First-principles data

According to rev-vdW-DF2, SiF2CH3 on the Si-terminated tetragonal MoSi2(112) surface at an initial F coverage of 14.5 atoms/nm² (1.24 nm² surface supercell) (remark: the surface itself rearranges; the layer rearranges into a higher form than its reference, and a lower one may exist; an adsorbed state may be short-lived; the layer has a lower arrangement that the search missed; may include a further rebuilding of the surface) has a shortest Si-Si bond length at the adsorbate/surface interface of 2.47 Å, a length of the C–H bond in the adsorbed state of 1.10 Å, a length of the C–Si bond in the adsorbed state of 1.85 Å and a length of the Si–F bond in the adsorbed state of 1.60 Å.